Calculated properties

orthorhombic WMoRuNi (Pmm2), -1.6% uniaxial strain along [010] by r²SCAN → maximum first-shell W–neighbour separation r_max 2.773 Å, mean transverse strain ε_trans 0.539 %
orthorhombic WMoRuCu (Pmm2), at 10 GPa by r²SCAN → maximum first-shell W–neighbour separation r_max 2.727 Å, volumetric change -3.351 %
monoclinic Zr2TiWSi4 (Pm), +1.5% biaxial strain in the (001) plane by r²SCAN → maximum first-shell W–neighbour separation r_max 2.840 Å, (001) out-of-plane strain -1.372 %
WO3 (Pbcn) by HSE → maximum first-shell W–neighbour separation r_max 2.110 Å
WTi3O8 (Immm), +2.4% biaxial strain in the (001) plane by r²SCAN → maximum first-shell W–neighbour separation r_max 2.006 Å, (001) out-of-plane strain -1.234 %
RuWMoO8 (Cm), +0.75% biaxial strain in the (100) plane by GGA-PBEsol → maximum first-shell W–neighbour separation r_max 2.076 Å, (100) out-of-plane strain -0.426 %
WRu2Pt (Amm2), -3% biaxial strain in the (001) plane by r²SCAN → maximum first-shell W–neighbour separation r_max 2.966 Å, (001) out-of-plane strain 3.056 %
orthorhombic MoWGe4 (Cmmm), at 12 GPa by r²SCAN → maximum first-shell W–neighbour separation r_max 2.710 Å, volumetric change -5.562 %